DFT results

We ran LAK with a full core hole on r2SCAN geometries on an O atom (of a hydroxyl; neighbours Zn at 2.03 Å (which has 4 O), Zn at 2.07 Å (4 O), In at 2.27 Å (6 O); H at 0.988 Å; 0.99 Å from the defect) at interstitial H (charge +1; as a hydroxyl; nearest metals Zn at 2.2 Å, Zn at 2.5 Å, Zn at 2.5 Å, In at 2.7 Å and Zn at 3.1 Å) in amorphous In-Ga-Zn oxide (In:Ga:Zn = 1:1:2) (1 eV broadening, energy scale calibrated to ZnO's measured peak) (remark: such values missed their lab check; a learned potential made the glass) and found that its O K-edge absorption threshold (taken at a cross-section of 0.25 Mb) is 534.02 eV, its intensity-weighted mean energy of the O K-edge absorption (528–548 eV) is 539.08 eV and its photon energy at the only peak of the oxygen K-edge X-ray absorption spectrum is 536.1 eV.
When an O atom (neighbours Ga at 1.84 Å (which has 4 O), Ga at 1.90 Å (5 O), In at 2.34 Å (6 O)) in amorphous In-Ga-Zn-O (In:Ga:Zn = 2:2:1) (quenched structure 1, no defects, broadening of 1 eV, energy axis shifted so the ZnO peak matches experiment) is calculated with LAK with a full core hole on r2SCAN geometries (remark: such values missed their lab check; a learned potential made the glass), the O K-edge absorption threshold (taken at a cross-section of 0.25 Mb) is 532.33 eV, the intensity-weighted mean energy of the O K-edge absorption (528–548 eV) is 538.23 eV, the X-ray absorption peak energy E<sub>p</sub> (O K edge, 1st of 2 peaks) is 534.1 eV and the photon energy of O K-edge absorption peak 2 of 2 is 536.7 eV.
We ran r2SCAN with a full core hole on an O atom (neighbours Zn at 1.96 Å (which has 5 O), In at 2.04 Å (5 O), In at 2.13 Å (6 O)) in glassy InGaZnO<sub>4</sub> (quenched sample #1, defects: none, rearranged to lower energy, broadening: 1 eV, energy calibration: measured ZnO peak) (remark: such values missed their lab check; a learned potential made the glass) and found that its O K-edge absorption threshold (taken at a cross-section of 0.25 Mb) is 531.58 eV, its intensity-weighted mean energy of the O K-edge absorption (528–548 eV) is 538.21 eV, its X-ray absorption peak energy E<sub>p</sub> (O K edge, 1st of 2 peaks) is 534.6 eV and its photon energy of O K-edge absorption peak 2 of 2 is 538.5 eV.
We ran r2SCAN with a full core hole on an O atom (neighbours Zn at 1.90 Å (which has 5 O), In at 2.02 Å (5 O), In at 2.14 Å (6 O)) in amorphous In-Ga-Zn oxide (In:Ga:Zn = 5:1:3) (defect-free, quenched sample 4, 1 eV broadening, energy scale calibrated to ZnO's measured peak) (remark: such values missed their lab check; a learned potential made the glass) and found that its O K-edge absorption threshold (taken at a cross-section of 0.25 Mb) is 530.99 eV, its intensity-weighted mean energy of the O K-edge absorption (528–548 eV) is 538.69 eV, its X-ray absorption peak energy E<sub>p</sub> (O K edge, 1st of 4 peaks) is 532.3 eV, its photon energy of O K-edge absorption peak 2 of 4 is 534.3 eV, its E<sub>peak</sub> (O K-edge absorption, peak 3 of 4) is 537.0 eV and its O K-edge XAS peak position (4th of 4 peaks) is 545.1 eV.
We ran r2SCAN with half a core hole on an O atom (neighbours Zn at 1.96 Å (which has 4 O), Zn at 1.99 Å (4 O), In at 2.15 Å (6 O), In at 2.16 Å (6 O)) in amorphous In-Ga-Zn-O (In:Ga:Zn = 2:1:1) (quenched sample #4, defects: none, rearranged to lower energy, broadening: 1 eV, energy calibration: measured ZnO peak) (remark: such values missed their lab check; a learned potential made the glass) and found that its O K-edge absorption threshold (taken at a cross-section of 0.25 Mb) is 531.91 eV, its intensity-weighted mean energy of the O K-edge absorption (528–548 eV) is 538.75 eV, its X-ray absorption peak energy E<sub>p</sub> (O K edge, 1st of 5 peaks) is 533.7 eV, its photon energy of O K-edge absorption peak 2 of 5 is 536.0 eV, its E<sub>peak</sub> (O K-edge absorption, peak 3 of 5) is 537.9 eV and its O K-edge XAS peak position (4th of 5 peaks) is 540.1 eV.
When an O atom (of a hydroxyl; neighbours In at 2.23 Å (which has 5 O), In at 2.26 Å (6 O), In at 2.31 Å (5 O); H at 0.995 Å; 1.0 Å from the defect) at interstitial H (charge +1; as a hydroxyl; nearest metals In at 2.6 Å, In at 2.6 Å, In at 2.7 Å, Ga at 2.8 Å and In at 3.0 Å) in amorphous In-Ga-Zn-O (In:Ga:Zn = 4:2:3) (broadened by 1 eV, energy scale aligned to the experimental peak of ZnO) is calculated with r2SCAN with half a core hole (remark: such values missed their lab check; a learned potential made the glass), the O K-edge absorption threshold (taken at a cross-section of 0.25 Mb) is 532.93 eV, the intensity-weighted mean energy of the O K-edge absorption (528–548 eV) is 539.87 eV, the X-ray absorption peak energy E<sub>p</sub> (O K edge, 1st of 3 peaks) is 534.3 eV, the photon energy of O K-edge absorption peak 2 of 3 is 540.4 eV and the E<sub>peak</sub> (O K-edge absorption, peak 3 of 3) is 544.8 eV.
We ran LAK with a full core hole on r2SCAN geometries on an O atom (neighbours Ga at 1.84 Å (which has 4 O), Ga at 1.95 Å (5 O), Ga at 1.99 Å (6 O)) in glassy Ga<sub>2</sub>O<sub>3</sub> (quenched structure 1, no defects, broadening of 1 eV, energy axis shifted so the ZnO peak matches experiment) (remark: such values missed their lab check; a learned potential made the glass) and found that its O K-edge absorption threshold (taken at a cross-section of 0.25 Mb) is 532.83 eV, its intensity-weighted mean energy of the O K-edge absorption (528–548 eV) is 538.89 eV, its X-ray absorption peak energy E<sub>p</sub> (O K edge, 1st of 2 peaks) is 534.3 eV and its photon energy of O K-edge absorption peak 2 of 2 is 539.4 eV.
When an O atom (neighbours Ga at 1.89 Å (which has 4 O), Zn at 2.03 Å (4 O), Ga at 2.15 Å (5 O), In at 2.17 Å (5 O)) in amorphous In-Ga-Zn oxide (In:Ga:Zn = 1:1:4) (defect-free, quenched sample 3, 1 eV broadening, energy scale calibrated to ZnO's measured peak) is calculated with r2SCAN with a full core hole (remark: such values missed their lab check; a learned potential made the glass), the O K-edge absorption threshold (taken at a cross-section of 0.25 Mb) is 532.32 eV, the intensity-weighted mean energy of the O K-edge absorption (528–548 eV) is 538.72 eV, the X-ray absorption peak energy E<sub>p</sub> (O K edge, 1st of 4 peaks) is 534.7 eV, the photon energy of O K-edge absorption peak 2 of 4 is 536.4 eV, the E<sub>peak</sub> (O K-edge absorption, peak 3 of 4) is 540.0 eV and the O K-edge XAS peak position (4th of 4 peaks) is 544.3 eV.
When an O atom (neighbours In at 2.00 Å (which has 5 O), In at 2.07 Å (5 O), In at 2.10 Å (6 O)) in In-Ga-O in the amorphous phase (In:Ga at. ratio 3:1) (quenched structure 2, no defects, broadening of 1 eV, energy axis shifted so the ZnO peak matches experiment) is calculated with LAK with a full core hole on r2SCAN geometries (remark: such values missed their lab check; a learned potential made the glass), the O K-edge absorption threshold (taken at a cross-section of 0.25 Mb) is 531.74 eV, the intensity-weighted mean energy of the O K-edge absorption (528–548 eV) is 537.96 eV, the X-ray absorption peak energy E<sub>p</sub> (O K edge, 1st of 2 peaks) is 533.2 eV and the photon energy of O K-edge absorption peak 2 of 2 is 537.6 eV.
When an O atom (neighbours Zn at 1.94 Å (which has 4 O), Zn at 1.96 Å (4 O), Zn at 1.99 Å (5 O), Zn at 2.32 Å (5 O)) in amorphous In-Zn oxide (In:Zn = 1:3) (defect-free, quenched sample 4, 1 eV broadening, energy scale calibrated to ZnO's measured peak) is calculated with LAK with a full core hole on r2SCAN geometries (remark: such values missed their lab check; a learned potential made the glass), the O K-edge absorption threshold (taken at a cross-section of 0.25 Mb) is 531.60 eV, the intensity-weighted mean energy of the O K-edge absorption (528–548 eV) is 538.49 eV, the X-ray absorption peak energy E<sub>p</sub> (O K edge, 1st of 2 peaks) is 534.0 eV and the photon energy of O K-edge absorption peak 2 of 2 is 543.0 eV.
We ran LAK with a full core hole on r2SCAN geometries on an O atom (neighbours Ga at 1.87 Å (which has 5 O), Ga at 1.89 Å (5 O), In at 2.07 Å (5 O); 3.64 Å from the defect) at an O vacancy (charge +2; the missing O was bonded to 3 In; nearest metals In at 1.9 Å, In at 2.3 Å, In at 2.4 Å, In at 3.1 Å and Ga at 3.2 Å) in In-Ga-O in the amorphous phase (In:Ga at. ratio 1:1) (broadened by 1 eV, energy scale aligned to the experimental peak of ZnO) (remark: such values missed their lab check; a learned potential made the glass) and found that its O K-edge absorption threshold (taken at a cross-section of 0.25 Mb) is 532.02 eV, its intensity-weighted mean energy of the O K-edge absorption (528–548 eV) is 538.95 eV, its X-ray absorption peak energy E<sub>p</sub> (O K edge, 1st of 2 peaks) is 534.2 eV and its photon energy of O K-edge absorption peak 2 of 2 is 541.2 eV.
When a hydroxyl's O at interstitial H (charge +1) in amorphous In-Ga-Zn-O (In:Ga:Zn = 1:3:6) is calculated with r2SCAN with half a core hole (remark: such values missed their lab check; a learned potential made the glass; some sites aren't minima in HSE06; some sites include a lasting rearrangement of the glass), the mean O K-edge absorption onset over the 3 sites bonded to 3 Zn (cross-section threshold 0.25 Mb, 1 eV broadening, calibrated to the measured ZnO peak) is 533.79 eV, the center of gravity of the O K-edge absorption from 528 to 548 eV (mean of 15 sites, 1 eV broadening, energy scale calibrated to the measured ZnO peak) is 540.21 eV, the spectral centre of mass of the O K-edge absorption (528 to 548 eV, 1 eV smearing, calibrated using the measured peak of ZnO, minimum among 15 sites) is 539.72 eV, the highest of 15 site-resolved oxygen K-edge absorption centroids (taken from 528 to 548 eV, spectra broadened by 1 eV and calibrated to the experimental ZnO peak) is 540.66 eV, the 1σ scatter in the centre of gravity of the oxygen K-edge absorption among 15 sites is 0.28 eV and the center of gravity of the O K-edge absorption between 528 and 548 eV, averaged over the 3 sites with 1 Ga and 1 Zn nearest neighbors (1 eV broadening, calibrated against the experimental ZnO peak) is 540.39 eV.